Computed values

DFT (r2SCAN) run on Cs5TaCu2P4 in #14 finished: net magnetization = 0.00 Bohr magnetons per atom
DFT (r2SCAN) run on KPt3P4 in #191 finished: net magnetization = 0.00 Bohr magnetons per atom
DFT (r2SCAN) run on LiAgSr2O4 in #123 finished: net magnetization = 0.00 Bohr magnetons per atom
optB86b-vdW run on Bi2TeBr in #166 finished: net magnetization = 0.00 Bohr magnetons per atom
r2SCAN+rVV10 run on Sc2Zr2OSe6 in P-1 finished: net magnetization = 0.00 Bohr magnetons per atom
DFT (r2SCAN) run on BaRhCd2F in #139 (remark: the magnetic order is undecided) finished: net magnetization = 0.00 Bohr magnetons per atom
PBE+D3 run on SbBr2Cl in #9 finished: net magnetization = 0.00 Bohr magnetons per atom
DFT (r2SCAN) run on LuIrAl in Pnma finished: net magnetization = 0.00 Bohr magnetons per atom
r2SCAN+rVV10 run on Ca2Si2Br in R-3m finished: net magnetization = 0.00 Bohr magnetons per atom
DFT (r2SCAN) run on Na2CaOsH6 in #148 finished: net magnetization = 0.00 Bohr magnetons per atom
DFT (r2SCAN) run on LiPtAl in F-43m finished: net magnetization = 0.00 Bohr magnetons per atom
r2SCAN+D4 run on AgHg2PBr2 in #122 finished: net magnetization = 0.00 Bohr magnetons per atom
DFT (r2SCAN) run on LuZnSiAs in P4/nmm finished: net magnetization = 0.00 Bohr magnetons per atom
DFT (r2SCAN) run on RaBa3N in Cmcm finished: net magnetization = 0.00 Bohr magnetons per atom
r2SCAN+rVV10 run on Ga3Ge3Mo2Te7 in #149 finished: net magnetization = 0.00 Bohr magnetons per atom
optB86b-vdW run on (NO2)PF6 in #12 finished: net magnetization = 0.00 Bohr magnetons per atom